r2SCAN+rVV10 gives C9H11Cu2N15 in P-1 an elastic stiffness constant C45 of 2.4 GPa, an elastic stiffness constant C46 of -3.8 GPa and an elastic stiffness constant C56 of -1.2 GPa.

r²SCAN gives Ga4Rh4Ca3 in I-43m an elastic stiffness constant C11 of 154 GPa, an elastic stiffness constant C12 of 75.3 GPa and an elastic stiffness constant C44 of 35.3 GPa.